rev-vdW-DF2 run on reaction Rh(EtCp)(chd)* → Rh(EtCp)* + chd* on Rh(211) precovered with 7.9 O per nm², 1.78 nm² cell, chd: 1,3-cyclohexadiene (remark: this method missed its lab check on clean surfaces' barriers; the layer rearranges into a higher form than its reference, and a lower one may exist; an adsorbate's ring lies on the surface, and has nearly left its metal) finished: reaction barrier measured from the adsorbed reactant = 0.13 eV
RPBE//rev-vdW-DF2 run on the reaction CuH* → Cu* + H* on Al/Cu-terminated θ-CuAl2(101) finished: reaction barrier measured from the adsorbed reactant = 0.08 eV
optB88-vdW//rev-vdW-DF2 run on the reaction CH3CH(CH2)NC(CH2)NCH(CH3)CH3* → CH3CH(CH3)NC(CH2)NCH(CH2)CH2* + H* on Ni/Si-terminated NiSi(010) (axes b < a < c) (remark: the same calculation in rev-vdW-DF2 missed its lab check; the surface itself rearranges) finished: reaction barrier measured from the adsorbed reactant = 1.07 eV
r2SCAN+rVV10//rev-vdW-DF2 run on reaction ScCp2Cl* → Sc(cyclo[CCHCHCHCH])CpCl* + H* on Al/Sc-terminated Al3Sc(111) precovered with 6.9 CH3 per nm², 2.03 nm² of surface per periodic cell (remark: the same calculation in rev-vdW-DF2 missed its lab check on clean surfaces' barriers; the barrier may be far too high, as the path may not begin at the reactant's lowest pose; the surface itself rearranges; the layer rearranges into a higher form than its reference, and a lower one may exist) finished: reaction barrier measured from the adsorbed reactant = 1.91 eV, E_a,app (from the gas-phase reactant) = 1.07 eV
rev-vdW-DF2 run on the reaction HCHO* → CH2* + O* on Ir(111) precovered with 7.8 CO per nm², 1.03 nm² cell (remark: this method missed its lab check on clean surfaces' barriers; the layer rearranges into a higher form than its reference, and a lower one may exist) finished: reaction barrier measured from the adsorbed reactant = 1.11 eV, reverse barrier referenced to the products adsorbed separately = 1.01 eV, E_a,app (from the gas-phase reactant) = 0.41 eV, transition-state destabilization relative to the clean surface, both energies referenced to the gas (positive = less stable) = 0.51 eV
RPBE//rev-vdW-DF2 run on (CH3)3CN ligand loss, Mo((CH3)3CN)2(N(CH3)2)2(ads) → Mo((CH3)3CN)(N(CH3)2)2(ads) + (CH3)3CN(ads), on Mo(321) with 7.8 H atoms/nm² preadsorbed, 1.67 nm² of surface per periodic cell (remark: the reactant is unbound in this method, so this means little) finished: reaction barrier measured from the adsorbed reactant = 0.04 eV
optB88-vdW//rev-vdW-DF2 run on dissociation of adsorbed CH3OH into adsorbed CH2OH and H on CH2CHCH2-precovered Ru(0001) (2.9 CH2CHCH2 per nm²), 1.02 nm² of surface per periodic cell (remark: the same calculation in rev-vdW-DF2 missed its lab check on clean surfaces' barriers) finished: reaction barrier measured from the adsorbed reactant = 0.95 eV, reverse barrier referenced to the products adsorbed separately = 0.99 eV
r2SCAN+rVV10//rev-vdW-DF2 run on surface reaction cyclo[C(CH2CH3)CH2CH2CH2CH2]* → cyclo[C(CH2CH3)CH2CH2CH2CH]* + H* over the Al-terminated (10-11) plane of Ni2Al3 (remark: the same calculation in rev-vdW-DF2 missed its lab check) finished: reaction barrier measured from the adsorbed reactant = 1.17 eV
rev-vdW-DF2 run on the reaction CHCHCCHC* → CHCHCCH* + C* on Al-terminated NiAl(100) (remark: this method missed its lab check) finished: reaction barrier measured from the adsorbed reactant = 1.20 eV
RPBE//rev-vdW-DF2 run on reaction Ru(dmbd)* → Ru* + dmbd* on Al/Ru-terminated RuAl(110), dmbd: 2,3-dimethylbutadiene (remark: a much lower path may exist; DFT didn't follow the whole path) finished: reaction barrier measured from the adsorbed reactant = 1.62 eV
RPBE//rev-vdW-DF2 run on surface reaction NH2NH_ads → NH2N_ads + H_ads on single-crystal Pt(111) finished: reaction barrier measured from the adsorbed reactant = 1.30 eV
rev-vdW-DF2 run on elementary step CH2CC* → CHCC* + H* at the Hf/N-terminated (100) surface of HfN (remark: this method missed its lab check) finished: reaction barrier measured from the adsorbed reactant = 1.30 eV